LiGa$_{4}$VO$_{8}$ (C2/m) was studied in r2SCAN+U, where its magnetization M equals 0.00 μB per atom.